Formula	Symmetry	Theory	Result
FrKI<sub>2</sub>	R-3m	r2SCAN shifted to the HSE06 gap + SOC	refractive index for 589 nm light polarised normal to the c axis 1.77; n (E ∥ c, λ = 589 nm) 1.79
(H3O)CF3SO3	P21/c	r2SCAN+rVV10 shifted to the HSE06 gap	refractive index at 589 nm normal to the bc plane 1.46; refractive index n<sub>b</sub> at 589 nm 1.51; n (E ∥ c, λ = 589 nm) 1.52
PdTcO<sub>5</sub>	P1	r2SCAN+rVV10 shifted to the HSE06 gap	principal index of refraction at λ = 589 nm with vibration direction 12° from c 2.14; index of refraction at 589 nm approximately perpendicular to the bc-plane 2.31; refractive index n<sub>b</sub> at 589 nm 4.13
K2ZrTe3	P21/c	r2SCAN+rVV10 shifted to the HSE06 gap	refractive index at 589 nm in a direction 8° from the a axis 3.25; refractive index n<sub>b</sub> at 589 nm 3.32; refractive index (589 nm, nearly ⊥ ab plane) 3.44
LaAcS<sub>4</sub>	Cm	r2SCAN+rVV10 shifted to the HSE06 gap	refractive index n<sub>b</sub> at 589 nm 2.42; principal index of refraction at λ = 589 nm with vibration direction 48° from c 2.43; refractive index at 589 nm in a direction 39° from the a axis 2.84
Rb<sub>2</sub>NaIrBr<sub>6</sub>	P-3m1	r2SCAN+rVV10 shifted to the HSE06 gap	refractive index for 589 nm light polarised normal to the c axis 1.92; n (E ∥ c, λ = 589 nm) 1.90
BaAcPSe	R3m	r2SCAN+rVV10 shifted to the HSE06 gap	refractive index for 589 nm light polarised normal to the c axis 3.00; n (E ∥ c, λ = 589 nm) 3.02
MgHgZnF<sub>6</sub>	P-31c	r2SCAN shifted to the HSE06 gap	refractive index for 589 nm light polarised normal to the c axis 1.56; n (E ∥ c, λ = 589 nm) 1.55
K2IrCl5·H2O	Pnma, orthorhombic	r2SCAN shifted to the HSE06 gap	n<sub>a</sub>(589 nm) 1.74; refractive index n<sub>b</sub> at 589 nm 1.81; n (E ∥ c, λ = 589 nm) 1.79
CsS2	I-42d	r2SCAN+rVV10 shifted to the HSE06 gap	refractive index for 589 nm light polarised normal to the c axis 2.07; n (E ∥ c, λ = 589 nm) 1.84
Co<sub>2</sub>Ge<sub>3</sub>O<sub>8</sub>	C2/m	r2SCAN+U shifted to the HSE06 gap	refractive index at 589 nm in a direction 33° from the a axis 1.91; principal index of refraction at λ = 589 nm with vibration direction 22° from c 1.95; refractive index n<sub>b</sub> at 589 nm 1.96
IrClF<sub>4</sub>	P2<sub>1</sub>	r2SCAN+rVV10 shifted to the HSE06 gap	refractive index at 589 nm in a direction 39° from the a axis 2.03; refractive index n<sub>b</sub> at 589 nm 2.18; principal index of refraction at λ = 589 nm with vibration direction 35° from c 2.28
Mn<sub>2</sub>GeSe<sub>4</sub> olivine	-	r2SCAN shifted to the HSE06 gap	n<sub>a</sub>(589 nm) 3.16; refractive index n<sub>b</sub> at 589 nm 2.98; n (E ∥ c, λ = 589 nm) 3.39
Ba<sub>4</sub>P<sub>3</sub>	Pbam	r2SCAN+rVV10 shifted to the HSE06 gap	n<sub>a</sub>(589 nm) 3.44; refractive index n<sub>b</sub> at 589 nm 3.37; n (E ∥ c, λ = 589 nm) 3.61
In4ICl3	Cmmm	r2SCAN+rVV10 shifted to the HSE06 gap	n<sub>a</sub>(589 nm) 2.78; refractive index n<sub>b</sub> at 589 nm 2.79; n (E ∥ c, λ = 589 nm) 2.82
Cs2UBr2F4	Immm	r2SCAN+U shifted to the HSE06 gap	n<sub>a</sub>(589 nm) 1.59; refractive index n<sub>b</sub> at 589 nm 1.58; n (E ∥ c, λ = 589 nm) 1.64
CsLiCeBr5	C2/c	r2SCAN+U shifted to the HSE06 gap	principal index of refraction at λ = 589 nm with vibration direction 9° from c 1.61; index of refraction at 589 nm approximately perpendicular to the bc-plane 1.62; refractive index n<sub>b</sub> at 589 nm 1.63
CsK<sub>2</sub>In<sub>3</sub>Br<sub>6</sub>	C2/m	r2SCAN+rVV10 shifted to the HSE06 gap	principal index of refraction at λ = 589 nm with vibration direction 7° from c 2.11; index of refraction at 589 nm approximately perpendicular to the bc-plane 2.16; refractive index n<sub>b</sub> at 589 nm 2.17
monoclinic penkvilksite (Na<sub>2</sub>TiSi<sub>4</sub>O<sub>11</sub>·2H<sub>2</sub>O)	-	r2SCAN shifted to the HSE06 gap	refractive index at 589 nm in a direction 54° from the a axis 1.63; refractive index n<sub>b</sub> at 589 nm 1.63; principal index of refraction at λ = 589 nm with vibration direction 31° from c 1.65
Y<sub>3</sub>TaO<sub>7</sub>	Cmcm	r2SCAN shifted to the HSE06 gap	n<sub>a</sub>(589 nm) 2.05; refractive index n<sub>b</sub> at 589 nm 2.04; n (E ∥ c, λ = 589 nm) 1.99
KCrS3	Immm	r2SCAN+rVV10 shifted to the HSE06 gap	n<sub>a</sub>(589 nm) 3.05; refractive index n<sub>b</sub> at 589 nm 2.45; n (E ∥ c, λ = 589 nm) 3.45
MgInPuCl<sub>6</sub>	P-31c	r2SCAN+rVV10 shifted to the HSE06 gap	refractive index for 589 nm light polarised normal to the c axis 1.79; n (E ∥ c, λ = 589 nm) 1.77
RaGdCl5	C2/c	r2SCAN+rVV10 shifted to the HSE06 gap	principal index of refraction at λ = 589 nm with vibration direction 43° from c 1.82; refractive index at 589 nm in a direction 46° from the a axis 1.85; refractive index n<sub>b</sub> at 589 nm 1.85
MgZn<sub>2</sub>TeO<sub>6</sub>	C2/c	r2SCAN shifted to the HSE06 gap	principal index of refraction at λ = 589 nm with vibration direction 17° from c 1.81; refractive index n<sub>b</sub> at 589 nm 1.84; refractive index at 589 nm in a direction 37° from the a axis 1.87
C<sub>9</sub>H<sub>7</sub>ClN<sub>2</sub>O<sub>2</sub>	P-1	r2SCAN+rVV10 shifted to the HSE06 gap	n(589 nm) at 44° from the b axis 1.61; refractive index at 589 nm in a direction 34° from the a axis 2.12; principal index of refraction at λ = 589 nm with vibration direction 20° from c 2.36
Rb<sub>2</sub>UO<sub>2</sub>S<sub>2</sub>	C2/m	r2SCAN+rVV10 shifted to the HSE06 gap	refractive index at 589 nm in a direction 18° from the a axis 1.95; principal index of refraction at λ = 589 nm with vibration direction 12° from c 2.16; refractive index n<sub>b</sub> at 589 nm 2.47
BaTi<sub>2</sub>O<sub>5</sub> (BT2)	C2/m	r2SCAN shifted to the HSE06 gap	refractive index at 589 nm in a direction 32° from the a axis 2.23; principal index of refraction at λ = 589 nm with vibration direction 45° from c 2.24; refractive index n<sub>b</sub> at 589 nm 2.28
Sr<sub>2</sub>PH	P2<sub>1</sub>/c	r2SCAN shifted to the HSE06 gap	principal index of refraction at λ = 589 nm with vibration direction 6° from c 2.69; refractive index n<sub>b</sub> at 589 nm 2.70; index of refraction at 589 nm approximately perpendicular to the bc-plane 2.77
3R-zirconium(II) chloride	-	r2SCAN+rVV10 shifted to the HSE06 gap	refractive index for 589 nm light polarised normal to the c axis 5.00; n (E ∥ c, λ = 589 nm) 2.33
Sr<sub>2</sub>NbN<sub>3</sub>	C2/c	r2SCAN shifted to the HSE06 gap	index of refraction at 589 nm approximately perpendicular to the bc-plane 2.54; refractive index n<sub>b</sub> at 589 nm 2.59; principal index of refraction at λ = 589 nm with vibration direction 4° from c 2.86
Li2MnCrO4	C2/c	r2SCAN+U shifted to the HSE06 gap	refractive index n for 589 nm light polarised normal to (001) 2.01; refractive index n<sub>b</sub> at 589 nm 2.14; n<sub>a</sub>(589 nm) 2.18
Cs(BF4)2	C2/m	r2SCAN shifted to the HSE06 gap	refractive index n<sub>b</sub> at 589 nm 1.34; refractive index at 589 nm in a direction 3° from the a axis 1.36; refractive index (589 nm, nearly ⊥ ab plane) 2.08